First-principles data

Hf3BC2 in I4/mmm / PBEsol (remark: doubtful: it includes the strain energy of another functional's geometry) / formation energy from the elements -0.8 eV/atom
BiScSeTe2, sheet, +2.4% uniaxial strain along a shortest lattice vector / PBE / electron affinity 4.7 eV
TiSiC₂ in Cm, at 1.5 GPa / r2SCAN (remark: doubtful) / CBM effective mass 4.86 m0
TaMoS₄ in Pm, +1.2% biaxial strain in the (001) plane / PBE+D3(BJ) / longest Mo bond length in the first coordination shell 2.429 angstrom / out-of-plane strain normal to (001) -0.422 %